Simulation summary

compound  symmetry  system  method  remark  result
OH-terminated α-cristobalite SiO2(101) with 4.9 single Si-OH groups per nm²  -  band of the antisymmetric Ir-C stretch of CH bonded to two C and Ir (mixed with the skeletal bend at CH bonded to two C and Ir; one mode per cell) at the reacting site after the step O-H* + Ir(MeCp)(chd) → O-Ir(chd)* + MeCpH (chd = 1,3-cyclohexadiene), lateral cell size 1.6 nm²  DFT (PBEsol)  the product may have lower forms  mean bond distance of the stretching bonds 2.074 Å
a bilayer of α-In2Se3-type In2S3 (fourfold side down) on α-In2Se3-type In2S3 (fourfold side up) sliding from AcBbA BcCaB to AcBbA CaAbC stacking  -  at -4% biaxial strain, sites lettered from the bottom, anions in capitals  rev-vdW-DF2  not checked against measurements; a layer's own planes slip at some shifts, so it may keep its form only by symmetry; this method probably binds layers somewhat too strongly; a change to the β form may be easier than sliding  sliding activation barrier Ea 15.12 meV per unit cell; area-normalised energy barrier to interlayer sliding 1.251 meV/Å²
CdTe (F-43m) with N on 6.25% of the Te sites (9.0×10²⁰ cm⁻³)  -  periodic array of neutral dopants, at the undoped r2SCAN+rVV10 lattice, no spin-orbit coupling  DFT (r2SCAN)  not checked against measurements  height of the valence-band maximum (VBM) above the Fermi energy 0.173 eV; distance of the Fermi level below the bottom of the conduction band 1.030 eV
β-Si3N4(0001) with 6.0 NH2 and 6.0 NH per nm²  -  reaction N-H* + AlBr3 → N-AlBr2* + HBr (first ligand exchange), 1.50 nm² cell  r²SCAN+rVV10  -  highest occupied level of the slab relative to the vacuum level before the reaction -4.24 eV; slab ε_LUMO referenced to the vacuum level (before reaction) -0.54 eV; vacuum-aligned highest occupied eigenvalue of the slab in the final state without any gas-phase product -5.59 eV; position of the reacted slab's lowest empty electronic state relative to E_vac after release of any product gas -1.42 eV
pristine Cu(110)  -  Cl atom (bonded to 2 Cu of the surface) of the adsorbed product of the step MoO2Cl2 → MoO2Cl* + Cl*, surface concentration Γ = 0.93 nm⁻²  RPBE ΔSCF on r²SCAN+rVV10 geometries  its lab check passed, but had no case like this; not fully relaxed in its magnetic state; the product may have lower forms  Cl 2p3/2 BE (vs. EF, one-point calibration to experiment) 198.12 eV
scission of AlHI* into AlI* and H* on γ-TiAl(110) terminated by Al  -  -  harmonic transition-state theory on RPBE//rev-vdW-DF2  no saddle, as the path falls straight to the products  log10 k_fwd (s⁻¹) at 200 °C 10.0; log10 k_fwd (s⁻¹) at 300 °C 10.4; log10 k_fwd (s⁻¹) at 400 °C 10.7; base-10 logarithm of the per-site reverse rate constant in s⁻¹ at 300 °C and unit coverages 6.4
m-zirconium(IV) oxide  -  zirconium-site niobium next to oxygen-site chlorine (Nb_Zr–Cl_O), charge-state-specific ground-state geometry  DD-r²SCAN  not checked against measurements  relaxation volume ΔV_rel of the 0 charge state 1.5 Å3
gas-phase dissociation Sc(NH2)(NEtMe)2⁺ (rearranged) → Sc(NEtMe)2 + NH2⁺  -  -  ωB97M-V//ωB97X-D3(BJ)  not checked against measurements  fragmentation energy at 0 K 8.63 eV
formation of N(CH3)2* and NH2* from (CH3)2NNH2* on molybdenum (110) precovered with C6H6 at an areal density of 1.7 × 10¹⁴ cm⁻²  -  simulation cell of 1.75 nm² in the surface plane  harmonic transition-state theory on RPBE//rev-vdW-DF2  may be too fast, as any rise to the separated fragments isn't counted  log10 k_fwd (s⁻¹) at 200 °C 11.5; log10 k_fwd (s⁻¹) at 300 °C 11.9; log10 k_fwd (s⁻¹) at 400 °C 12.1
interstitial H atom near the interface of Al0.25Ga0.75As strained in-plane to GaAs(001)  -  5.7 Å into GaAs from interface 1, bonded to 1 As + 1 Ga at charge +1 and to 1 Ga at charge -1  hybrid DFT (HSE06)  one site in one model; its depth differs with its charge; this method missed its lab check; includes rebonding  1D configuration coordinate offset ΔQ, charge states +1/-1 10.7 amu^½ Å
4H-carborundum  #186  oxygen interstitial next to a silicon monovacancy (O_i–V_Si), cubic-like Si lattice site (k), N↑ − N↓ = 1 at charge -1 and 0 at charge -2 (moments in μB), local-minimum but not lowest-energy structure at charge -1  hybrid DFT (HSE06)  the same atoms are lower as another defect; such values missed their lab check  Franck–Condon relaxation energy in charge state -1 after a vertical transition from charge state -2 0.40 eV; Huang–Rhys factor S for relaxation in charge state -1 from the geometry of charge state -2 5.4; effective phonon energy at charge -1, -1/-2 configuration coordinate 66 meV; Franck–Condon relaxation energy in charge state -2 after a vertical transition from charge state -1 0.39 eV; Huang–Rhys factor S for relaxation in charge state -2 from the geometry of charge state -1 5.3; effective phonon energy at charge -2, -1/-2 configuration coordinate 67 meV
amorphous mixed oxide of indium, gallium and zinc in the atomic proportions 2:3:1  -  In atom (bonded to 5 O; 2.50 Å from the defect) at interstitial H (charge -1; as a hydroxyl; nearest metals Zn at 2.4 Å, In at 2.5 Å, In at 2.5 Å, Ga at 2.7 Å and Ga at 2.7 Å)  DFT (r2SCAN)  not checked against measurements; a learned potential made the glass; metals trap two of the electrons, and in HSE06 such forms are almost never as stable as charge +1; without the cell's charged background, about 0.2 eV higher per unit of positive charge; with the core hole its sign may differ  In 1s XPS binding energy shift (initial-state approximation) referenced to the mean of all In sites in the defect-free film 0.20 eV; In 1s binding energy shift in the initial-state approximation, relative to the same atom without the defect 0.08 eV
one adsorbed Bi atom on an Fe(100) substrate  -  -  r²SCAN+rVV10  this method missed its lab check on metal adatoms  atomic adsorption energy with respect to the isolated atom (negative means binding) -4.039 eV
magnesium monoxide (MgO)  -  platinum interstitial (Pt_i), ground-state configuration along the migration path  DFT (PBEsol)  not checked against measurements  relaxation volume ΔV_rel of the 0 charge state 36.3 Å3
bare GaN (10-10) substrate  -  O atom (in C5HF6O2; bonded to C, and to Ga of the surface; O-C 1.32 Å, O-surface Ga 1.87 Å) of reacted hexafluoroacetylacetone (enol) (split into C5HF6O2 (on Ga and N) and H (on N)), surface concentration Γ = 1.01 nm⁻²  r²SCAN+rVV10  other products may be lower  vertical position with respect to the top non-H surface atom prior to adsorption 1.8 Å
breaking of the silicon–germanium bond of SiH2(GeH3)-GeH3, a cluster mimicking SiGe, by the F⁻ anion with the NH4⁺ cation in water  -  associative mechanism, 3 additional explicit waters, preformed etchant complex at 1 mol/L  B3LYP-D4/C-PCM  this method missed its lab check; ωB97M-V's barriers for Ge and SiGe are far above those from measured etch rates  Gibbs free energy increase at 25 °C between the two points that define the ωB97M-V barrier 105.8 kJ/mol
cubic elemental tantalum (Ta)  #229  Ta occupying an interstitial site at a ⟨100⟩ dislocation of edge character, slip vector ⟨100⟩ on (011), line sense along ⟨011⟩, one defect per 9.3 Å of dislocation length  DFT (PBEsol)  -  lowest-energy site to core center distance 1.4 Å; excess Voronoi cell volume at its preferred segregation site in the solute-free core 9.4 %
amorphous Ga-Zn oxide (Ga:Zn = 2:1)  -  O atom (neighbours Ga at 1.83 Å (which has 4 O), Ga at 1.85 Å (4 O), Zn at 1.97 Å (4 O); 3.06 Å from the defect) at an O vacancy (charge +2; the missing O was bonded to 3 Ga; nearest metals Ga at 2.7 Å, Ga at 2.7 Å, Ga at 3.3 Å, Zn at 3.3 Å and Ga at 3.3 Å)  LAK ΔSCF on r²SCAN geometries  not checked against measurements; a learned potential made the glass; without the cell's charged background, about 0.2 eV higher per unit of positive charge  O 1s core-level binding energy shift relative to the O average in the defect-free film 0.46 eV
adsorbate-free InAs(110)  -  etch step HF(g) → F (on 1 In) + H (on 1 As) (HF splitting its H-F bond, starting over In and As), periodic slab with a lateral area of 1.57 nm²  transition-state theory on RPBE//r²SCAN+rVV10  not checked against measurements  base-10 logarithm of the reaction rate in s⁻¹ per unoccupied site, starting from the gaseous reactant at 1 Torr and 25 °C 1.0; base-10 logarithm of the reaction rate in s⁻¹ per unoccupied site, starting from the gaseous reactant at 1 Torr and 250 °C 1.8; base-10 logarithm of the reaction rate in s⁻¹ per unoccupied site, starting from the gaseous reactant at 1 Torr and 600 °C 2.4; log₁₀ of the surface reaction rate constant k (s⁻¹) from the adsorbed state at 25 °C 6.9; log₁₀ of the surface reaction rate constant k (s⁻¹) from the adsorbed state at 250 °C 9.3
cleavage of the Si-N bond in SiH(OH)2-NHSiH3 (Si3N4 cluster model) by aqueous HF in the presence of H3PO4  -  associative mechanism, 3 additional explicit waters, preformed etchant complex at 1 mol/L  PBE0-D3(BJ)/SMD//B3LYP-D4  this method missed its lab check; no saddle was found, so a constrained structure stands in for it  ΔG of TS2 vs. separated reactants (Si–N cleavage, 25 °C) -9.9 kJ/mol
uncoated AlN(10-10) substrate  -  ordered monolayer of the thiol C6HF5S (R-SH → RS* + H*, R = pentafluorophenyl, H* on a surface anion), molecules packed at 2.59 per nm², 2 to a cell  BEEF-vdW on rev-vdW-DF2 geometries  not checked against measurements  monolayer formation energy per molecule from the uncoated substrate and the vapor (negative values favorable) -3.25 eV
bare Ni(111)  -  reaction N2H4 → NH2* + NH2* (dissociative adsorption), 0.83 nm² cell  RPBE//r²SCAN+rVV10  r2SCAN+rVV10 missed its lab check on barriers  ΔE‡ (from the adsorbed state) 0.51 eV; apparent barrier referenced to separated reactants 0.17 eV; energy barrier of the reverse step 1.83 eV
indiffusion of atomic boron at the cobalt/silicon-terminated CoSi2(110) surface  -  1.2 boron atoms nm⁻², surface to subsurface (depth ≤ 2.15 Å), most stable site in each region  RPBE + harmonic transition-state theory on rescaled rev-vdW-DF2 geometries and vibrations  not checked against measurements  log₁₀(k/s⁻¹) at 200 °C 8.7; log₁₀(k/s⁻¹) at 300 °C 9.5; log₁₀(k/s⁻¹) at 400 °C 10.1
bare GaAs(110)  -  band of the Ga-O stretch of O bonded to Ga and Mo (mixed with the skeletal bend at Mo bonded to As, Cl and two O; skeletal bend at Ga bonded to three As and O; one mode per cell) at the reacting site after the step MoO2Cl2 → MoO2Cl* + Cl*, 1.4 nm² cell  r²SCAN+rVV10  the product may have lower forms  mean bond distance of the stretching bonds 2.164 Å; Cartesian IFC between the bonded atoms in the bond direction 0.0 eV/Å²; proportion of the band due to the named motion 49 %
amorphous Ta2O5 with 4.7 OH per nm²  -  C atom (in C2H3O2; bonded to 3 H and C) of reacted acetic acid (split into C2H3O2 (on Ta) and H (on O)), coverage 0.79 per nm²  PBEsol ΔSCF on r²SCAN+rVV10 geometries  not checked against measurements; one small patch, and a learned potential made the glass; the surface is metastable, as it has a lower form; other products may be lower  C 1s core-electron binding energy shift (ΔCEBE) relative to C bound to 3 H and C in an isolated AcOH molecule -2.08 eV
aqueous oxidation of the Si-Si bond of SiH(NH2)2-SiH3 (a cluster model of silicon-rich nitride) by H2O2  -  reactants plus 3 explicit H2O, etchant conc. 1 M, multistep oxidative route  ωB97M-V/C-PCM//B3LYP-D4  this method missed its lab check; no saddle was found, so a constrained structure stands in for it  Gibbs energy of activation Δ‡G for TS1 measured from the isolated reactants (formation of the Si-O bond, 25 °C) 64.8 kJ/mol
Pd on Mo's site in free-standing monolayer 2H-MoS2  -  -  r²SCAN+rVV10  such values missed their lab check  (0/-) CTL below the CBM 0.40 eV
amorphous mixed oxide of indium, gallium and zinc in the atomic proportions 4:2:3  -  O atom (bonded to 2 In, 1 Ga and 1 Zn; 3.97 Å from the defect) at interstitial H (charge -1; as a hydroxyl; nearest metals Zn at 2.4 Å, In at 2.7 Å, In at 2.8 Å, In at 2.8 Å and Ga at 3.4 Å)  LAK on r²SCAN geometries  such values missed their lab check; a learned potential made the glass; it may ionize in a larger cell; metals trap two of the electrons, and in HSE06 such forms are almost never as stable as charge +1; includes a lasting rearrangement of the glass  electric quadrupole coupling constant C_Q of the O-17 nucleus -3.06 MHz
gas-phase dissociation BMe2(tBu) → BMe(tBu) + CH3  -  -  PBE0-D3(BJ)//ωB97X-D3(BJ)  not checked against measurements  bond dissociation energy at 0 K 4.27 eV
cubic germanium (Ge)  #227  Al_Ge at a Lomer edge dislocation, Burgers vector 1/2⟨110⟩, line along ⟨110⟩, glide plane (001), core structure: 5/7 ring, one defect per 16.1 Å of line  HSE06 on r²SCAN geometries  the same calculation in r2SCAN missed its lab check in Si; an electronic state is unsure; the crystal between the cell's cores is strongly sheared  binding energy to the dislocation in charge state -1 (positive = attractive) 0.63 eV
diffusion of the pair of substitutional As and a vacancy on Si sites in bulk tetragonal WSi2  -  -  DFT (PBEsol)  the same calculation in r2SCAN missed its lab check  barrier to migration 0.99 eV
cubic boron monoarsenide (BAs)  #216  As-site N in the core of the 30° As-core Shockley partial, Burgers vector 1/6⟨112⟩, line along ⟨110⟩, glide plane (111), core structure: glide set, with its core atoms paired along the line, one defect per 13.5 Å of line  HSE06 on r²SCAN geometries  the same calculation in r2SCAN missed its lab check in Si; includes the potential of a charged line, which depends on the cell  binding energy to the dislocation (positive = attractive) at a Fermi level 0.12 eV above the VBM 0.86 eV; binding energy to the dislocation (positive = attractive) at a Fermi level 1.16 eV above the VBM 2.50 eV